Computed values

Crystal & Space group & Case & Functional & Remark & Result \\
\hline
CaCo$_{2}$GeP & I4mm & - & DFT (r2SCAN) & - & density 5.858 g/cm³; mean distance to the nearest neighbour 2.386 Å; lattice constant a 3.826 Å; lattice constant c 10.13 Å; mean distance from the Ca site to its 12 nearest neighbours 3.034 Å \\
MgPb$_{3}$SeTe$_{3}$ & Amm2 & - & hybrid DFT (HSE06) & - & theoretical smallest direct gap 1.185 eV \\
CGe$_{3}$Si$_{2}$ & I-4m2 & +1% biaxial strain in the (001) plane, other dimensions held & GFN1-xTB (tight binding) & - & density of states within about 0.2 eV of the Fermi level 0.049 states/eV per atom; energy relative to the unstrained cell 2.574 meV/atom; mean in-plane stress, positive in tension 2.081 GPa \\
Au$_{3}$Nb & P4/mmm & - & DFT (r2SCAN) & - & density of states within about 0.2 eV of the Fermi level 0.540 states/eV per atom; mean Fermi velocity 6.282 10⁵ m/s; Drude plasma energy (mean over directions) 6.271 eV; Drude plasma energy (in the basal plane) 6.991 eV; Drude plasma energy (along c) 4.495 eV; resistivity times mean free path, ρλ (mean over directions) 9.554 10⁻¹⁶ Ω m² \\
ordered Sn$_{0.25}$Ge$_{0.5}$Si$_{0.25}$ & Pmm2 & - & DFT-PBEsol & - & density of states within about 0.4 eV of the Fermi level 0.063 states/eV per atom; highest zone-centre vibration of the computed cell 356.7 cm⁻¹ \\
Al$_{3}$Ir$_{4}$Ti & I4/mmm & - & DFT (r2SCAN) & - & volume 14 Å³ per atom \\
VFe4 & I4/mmm & - & TM & doubtful & net moment 1.5 μB per atom \\
CaZnGe & P63/mmc & - & DFT-PBEsol & - & lattice constant a 4.247 Å; lattice constant c 8.054 Å; density 4.701 g/cm³; mean distance to the nearest neighbour 2.692 Å \\
CaOSrTe & P6$_{3}$mc & - & vdW-DF2 & - & energy of formation -2.3 eV per atom \\
GaIrMgRu & F-43m & - & TM & - & volume 14 Å³ per atom \\
Pt$_{3}$Sc$_{2}$Ta & Immm & - & DFT-PBEsol & - & bulk modulus 169 GPa \\
Co$_{2}$W & Fd-3m & - & DFT (LDA) & - & net moment 0.0 μB per atom \\
MoS$_{4}$Sn & I-4 & - & DFT-PBEsol & - & theoretical band gap 0.2 eV \\
TaTi$_{2}$W$_{5}$ & C2/m & +4.5% biaxial strain in the (001) plane & hybrid DFT (HSE06) & - & theoretical band gap 0.0 eV \\
In6P2AsSb3 & P3m1 & - & HISS & doubtful: the gap is so narrow that the bands may be inverted & mean electron mass 0.05 electron masses \\
InO$_{2}$Rb & R3m & - & DFT (r2SCAN) & - & energy of formation -1.7 eV per atom \\